Calculated properties

GaSiO3 in P-31m; r2SCAN meta-GGA; 1D u_rms(Ga) at 298 K 0.062 angstrom; 1D u_rms(Si) at 298 K 0.057 angstrom; 1D u_rms(O) at 298 K 0.065 angstrom
triclinic Fe2(C2O4)(HPO4)2·2H2O in P-1; r²SCAN+U+rVV10; 1D u_rms(Fe) at 298 K 0.089 angstrom; 1D u_rms(H) at 298 K 0.167 angstrom; 1D u_rms(C) at 298 K 0.095 angstrom; 1D u_rms(P) at 298 K 0.089 angstrom; 1D u_rms(O) at 298 K 0.115 angstrom